r2SCAN meta-GGA gives Ga on As's site near the interface of Al2O3 on cation-terminated In0.5Ga0.5As(001) (0.7 Å into the In0.5Ga0.5As from interface 2, the lower cation-terminated (001) face of In0.5Ga0.5As against Al2O3, at a site bonded to 2 Ga + 2 In) (remark: one site in one model; one charge is only metastable; includes a wider rearrangement of the stack; not converged with the cell's size; its depth differs with its charge; the same calculation in HSE06 missed its lab check) an Et − Ev (0/-1), In0.5Ga0.5As of 0.81 eV and an Et − Ev (0/-2), In0.5Ga0.5As of 0.68 eV.